Pt₂Rh₆Co (C2/m) by r2SCAN => electrons per atom (filled shells, Co 3d) 7.5, band centre from the Fermi level (filled shells, Co 3d) -2.98 eV, electrons per atom (filled shells, Rh 4d) 8.2, band centre from the Fermi level (filled shells, Rh 4d) -2.96 eV, electrons per atom (filled shells, Pt 5d) 8.9, band centre from the Fermi level (filled shells, Pt 5d) -3.87 eV
Al₉Ir₃Mg₂ (Cmcm) by r2SCAN (remark: metallic, and in good metals electrons carry most of the heat) => bulk over shear modulus 4.71, longitudinal sound speed 5.03 km/s, transverse sound speed 2.05 km/s, mean sound speed 2.32 km/s, Debye temperature 274 K, minimum lattice thermal conductivity 0.80 W/(m K)
carlinite (Tl₂S) by r2SCAN+rVV10 => distance to the next valence band 0.12 eV
CuSbTe (Pnma) by r2SCAN+rVV10 => quadrupole coupling size (Sb) 274 MHz, highest NQR line (Sb) 79.6 MHz, field gradient Vzz (Te) 46.8 ×10²¹ V/m², field gradient's asymmetry (Te) 0.12